DFT results

TiMo [P4/nmm], keeping the MoW lattice / HSE06 hybrid DFT / computed electronic band gap 0.00 eV
TaW3S7Te [P3m1] / r2SCAN+D3(BJ) / calculated density 7.843 g/cm3 / average nearest-neighbor distance ⟨dNN⟩ 2.448 Å / a 3.247 Å / cell length c 25.14 Å / average distance from the Ta site to its 6 nearest neighbors 2.448 Å
orthorhombic WP, under uniaxial strain of -0.75% in the [010] direction / MS0 / electronic DOS in a window of about ±0.2 eV centered on the Fermi energy 0.371 states/eV per atom
TiSn2S3Se3 [R3] / DFT-LDA / computed electronic band gap 0.00 eV
VTi₅C₆ [C2/m] / r2SCAN meta-GGA / mean atomic volume 9.9 A^3/atom
TiPt₂CoGe₂ [P-6m2] / GGA-PBEsol / electronic DOS in a window of about ±0.2 eV centered on the Fermi energy 0.947 states/eV per atom / electron spin polarization in an energy window around EF -9.86 % / largest on-site spin moment 0.510 μB
RuMo₅Cu₂ [P-6m2] / r2SCAN meta-GGA / electronic DOS in a window of about ±0.2 eV centered on the Fermi energy 1.018 states/eV per atom
CI₄ [I-42m] / r2SCAN+D3(BJ) / mean atomic volume 37.4 A^3/atom
Ba3Mg6Pt3Ag2Au [Fmm2], +3% biaxial strain in the (010) plane / r2SCAN meta-GGA / mean atomic volume 25.1 A^3/atom
VNbO₄ [P2₁/m], +2.25% shear deformation between [001] and [100] / GGA-PBEsol / magnetic moment per atom 0.33 μ_B/atom
Zr₈C₄O [P-4m2] / TM / electronic DOS in a window of about ±0.4 eV centered on the Fermi energy 0.521 states/eV per atom
Sr₂FeTaO₆ [Fm-3m] / HSE06 hybrid DFT / largest on-site spin moment 4.238 μB
Bi₂Te₃ [C2/m] / r2SCAN meta-GGA (remark: doubtful: it includes the strain energy of another functional's geometry) / formation energy per atom -0.26 eV atom⁻¹ [lab value: Bi2Te3 (hexagonal, R-3m): formation enthalpy = -78.7 kJ/mol (298 K)]
Cs₂CuIrBr₆ [Fm-3m] / GGA-PBEsol / mean atomic volume 27.4 A^3/atom
LiTaTe2 [P63/mmc] / GGA-PBEsol / mean atomic volume 22.0 A^3/atom
NpPd₃ [P6₃/mmc] / optPBE-vdW / computed electronic band gap 0.00 eV
Ag₂CoGeSe₄ [Pmn2₁], spin-parallel state / GGA-PBEsol / magnetic moment per atom 0.34 μ_B/atom
RuCo₂Ir₂ZnGa₂ [P4mm] / BEEF-vdW / mean atomic volume 13.6 A^3/atom
TiFeIr₆ [P-6m2] / GGA-PBEsol (remark: not the ground state) / formation energy per atom -0.36 eV atom⁻¹
Hf₃ZrIn₂C₂ [P-3m1], ordered P-3m1 structure with 17% unlike-atom pairs / r2SCAN meta-GGA / calculated density 10.30 g/cm3 / average nearest-neighbor distance ⟨dNN⟩ 2.486 Å / a 3.322 Å / cell length c 29.70 Å
Ba2FePbO6 [Fm-3m] / PBEsol+U (remark: not the ground state) / mean atomic volume 13.8 A^3/atom
MgCo2F6 [P-31m] / CHGNet 0.3.0 (machine-learned potential) (remark: doubtful: it relaxed to a cell whose proportions differ from the given one's by over 8%) / compression modulus 60 GPa
NiPt₃Si₈ [Pm-3m], (110) plane strained biaxially by +2.4%, remaining dimensions unchanged / AM05 / electronic DOS in a window of about ±0.4 eV centered on the Fermi energy 0.341 states/eV per atom / average in-plane normal stress (+ tensile, − compressive) 7.491 GPa
GaBN2 [Aem2] / r2SCAN meta-GGA / computed electronic band gap 3.06 eV
MnCo₅Sb [P4/mmm] / DFT-LDA / magnetic moment per atom 0.05 μ_B/atom
Mg₂SnO₄ [C2/m], under uniaxial strain of +1.5% in the [100] direction / r2SCAN meta-GGA / harmonic mean of the directional hole effective masses 2.233 m_e / strain energy per atom 1.273 meV per atom / uniaxial stress (+ tensile, − compressive) 2.647 GPa
TiSnPt₂S₈ [C2/m], under uniaxial strain of +1.6% in the [001] direction / GGA-PBEsol (remark: doubtful) / harmonic mean of the directional hole effective masses 0.612 m_e
γ-Mg₂GeO₄, 2.5 GPa / HSE06 hybrid DFT / electron effective mass m* 0.35 m_e
AsCl₃ [R-3], 3 GPa / r2SCAN+D3(BJ) / mean atomic volume 24.0 A^3/atom
Ca₂ZrTiO₆ [P4/mmm] / r2SCAN meta-GGA / photon energy at which the absorption coefficient reaches 10 μm⁻¹ 3.781 eV / reflectance at 589 nm 15.38 % / refractive index n (λ = 589 nm) 2.291 / 589 nm extinction coefficient 0.000 / refractive index n (λ = 193 nm) 2.601 / 193 nm extinction coefficient 1.375
rock-salt CdO / optB88-vdW / electronic DOS in a window of about ±0.4 eV centered on the Fermi energy 0.307 states/eV per atom / Γ-point frequency of the computational cell's topmost phonon branch 423.5 1/cm
SrB₂O₃F₂ [P31m] / r2SCAN+rVV10 / calculated density 4.179 g/cm3 / average nearest-neighbor distance ⟨dNN⟩ 1.607 Å / a 4.446 Å / cell length c 4.531 Å / average distance from the Sr site to its 3 nearest neighbors 2.561 Å